Simulation summary

According to ωB97M-V//ωB97X-D3(BJ), gaseous HfCl2Br2 (name: dibromodichlorohafnium) has a Hf 5d contribution to the orbital occupied by the extra electron at the optimized anion geometry of 61 %, a Hf 6s contribution to the orbital occupied by the extra electron at the optimized anion geometry of 17 %, a Br 4p contribution to the orbital occupied by the extra electron at the optimized anion geometry of 6 %, a Cl 3p contribution to the orbital occupied by the extra electron at the optimized anion geometry of 6 %, a proportion of the added electron's orbital lying outside the occupied shells of the free atoms at the optimized anion geometry of 10 % and an RMS radius of the excess-electron orbital in the relaxed anion of 1.8 Å.
According to ωB97M-V//ωB97X-D3(BJ), gaseous HfCl2(OH) (name: dichloro(hydroxo)hafnium) has a Hf 5d contribution to the orbital occupied by the extra electron at the optimized anion geometry of 46 %, a Hf 6s contribution to the orbital occupied by the extra electron at the optimized anion geometry of 45 %, a proportion of the added electron's orbital lying outside the occupied shells of the free atoms at the optimized anion geometry of 6 % and an RMS radius of the excess-electron orbital in the relaxed anion of 2.1 Å.
At the ωB97M-V//ωB97X-D3(BJ) level, gaseous HfFCl3 (name: trichlorofluorohafnium) shows a Hf 5d contribution to the orbital occupied by the extra electron at the optimized anion geometry of 58 %, a Hf 6s contribution to the orbital occupied by the extra electron at the optimized anion geometry of 26 %, a Cl 3p contribution to the orbital occupied by the extra electron at the optimized anion geometry of 7 %, a proportion of the added electron's orbital lying outside the occupied shells of the free atoms at the optimized anion geometry of 8 % and an RMS radius of the excess-electron orbital in the relaxed anion of 1.8 Å.
At the ωB97M-V//ωB97X-D3(BJ) level, gaseous Hf(NMe2)3 (name: tris(dimethylamido)hafnium) (remark: more diffuse functions might bind the anion more) shows a Hf 5d contribution to the orbital occupied by the extra electron at the optimized anion geometry of 50 %, a Hf 6s contribution to the orbital occupied by the extra electron at the optimized anion geometry of 36 %, a proportion of the added electron's orbital lying outside the occupied shells of the free atoms at the optimized anion geometry of 7 % and an RMS radius of the excess-electron orbital in the relaxed anion of 2.5 Å.